[HSE] monoclinic zirconium oxide, tantalum–carbon complex (Ta_Zr–C_O), charge 0, spin 1/2, on the O site with 4 Zr at a mean 2.21 Å, about C1 symmetry, nucleus: Zr with 6 O at 2.04 to 2.31 Å and 1 C at 2.25 Å, 2.25 Å from the atom with the most spin (remark: hardly checked against measurements for such a metal; this charge is never the stable one; the isotropic part is numerically unsure by about 3 MHz; the isotropic part lacks core polarization): smallest-magnitude principal value of the ⁹¹Zr hyperfine tensor = -20.3 MHz, A(⁹¹Zr) principal value (middle in magnitude) = -23.1 MHz, zirconium-91 principal hyperfine coupling (largest in magnitude) = -39.9 MHz